{"formula": "SF4 adsorbed on amorphous SiO2 with 4.1 OH per nm²", "case": "coverage 0.69 per nm², intact", "xc": "ωB97M-V//r²SCAN+rVV10", "remark": "the same calculation in r2SCAN+rVV10 missed its lab check; one small patch, and a learned potential made the glass; the surface is metastable, as it has a lower form", "adsorption energy (negative if bound) [eV]": -0.61}
{"formula": "enol tautomer of acetylacetone on pristine Cu2O(111)", "case": "non-dissociative adsorption, θ = 0.81 nm⁻²", "xc": "rev-vdW-DF2//r²SCAN+rVV10", "adsorption energy (negative if bound) [eV]": -1.25}
{"formula": "dicobalt hexacarbonyl tert-butylacetylene adsorbed on Si(111), with one CH3 on each top Si atom", "case": "non-dissociative adsorption, θ = 0.87 nm⁻²", "xc": "HSE06-D3//r²SCAN+rVV10", "remark": "not checked against measurements", "adsorption energy (negative if bound) [eV]": -0.73}
{"formula": "CoCp(CO)2 adsorbed on hydroxylated monoclinic ZrO2(-111), with 4.5 bridging OH per nm²", "case": "non-dissociative adsorption, θ = 0.75 nm⁻²", "xc": "r²SCAN+rVV10", "remark": "not checked against measurements", "adsorption energy (negative if bound) [eV]": -0.95}
{"formula": "SiMe2Cl2 adsorbed on bare W(110)", "case": "non-dissociative adsorption, θ = 0.88 nm⁻²", "xc": "rev-vdW-DF2", "remark": "the same calculation in r2SCAN+rVV10 missed its lab check; at best metastable, as a reacted form is lower in r2SCAN+rVV10", "adsorption energy (negative if bound) [eV]": -0.70}
{"formula": "Ti(OMe)4 adsorbed on amorphous Al2O3 with 7.2 OH per nm²", "case": "non-dissociative adsorption, θ = 0.90 nm⁻²", "xc": "HSE06-D3//r²SCAN+rVV10", "remark": "not checked against measurements; one small patch, and a learned potential made the glass; counts from the monomer, though the vapour can be largely dimers; the surface is metastable, as it has a lower form", "adsorption energy (negative if bound) [eV]": -1.96}
{"formula": "H2O adsorbed on the clean Cu(100) surface", "case": "non-dissociative adsorption, θ = 0.99 nm⁻²", "xc": "r²SCAN+rVV10", "remark": "this method missed its lab check", "adsorption energy (negative if bound) [eV]": -0.50}
{"formula": "Cl-adsorbed freestanding monolayer MoS2", "case": "at an adsorbate coverage of 0.72 per square nanometre", "xc": "r²SCAN+rVV10", "remark": "not checked against measurements", "adsorption energy (negative if bound) [eV]": -0.85, "adsorption energy (against half a free Cl2 molecule) [eV]": 0.46}
{"formula": "surface-bound BH2N(C(CH3)(NCH(CH3)2))(CH(CH3)2) on the Co(0001) slab", "xc": "r²SCAN+rVV10//rev-vdW-DF2", "remark": "the same calculation in rev-vdW-DF2 missed its lab check", "adsorption energy (negative if bound) [eV]": -2.66, "formation energy (against BH3(g), NH3(g), CH4(g) and H2(g)) [eV]": 3.54}
{"formula": "Si3H8(ads) on the mixed Mo–Si termination of tetragonal MoSi2(110)", "xc": "rev-vdW-DF2", "remark": "this method missed its lab check; an adsorbate has partly split", "adsorption energy (negative if bound) [eV]": -3.24, "formation energy (against SiH4(g) and H2(g)) [eV]": -3.08}
{"formula": "EtSH adsorbed on amorphous HfO2 with 6.7 OH per nm²", "case": "non-dissociative adsorption, θ = 0.84 nm⁻²", "xc": "rev-vdW-DF2//r²SCAN+rVV10", "remark": "not checked against measurements; one small patch, and a learned potential made the glass", "adsorption energy (negative if bound) [eV]": -0.81}
{"formula": "O* on β-Si3N4(0001) covered with 6.0 NH2 and 6.0 NH per nm²", "case": "at an adsorbate coverage of 0.67 per square nanometre", "xc": "RPBE-D3//r²SCAN+rVV10", "remark": "not checked against measurements; at best metastable, as a reacted form is lower in r2SCAN+rVV10", "adsorption energy (negative if bound) [eV]": -2.43, "adsorption energy (against half a free O2 molecule) [eV]": 0.46}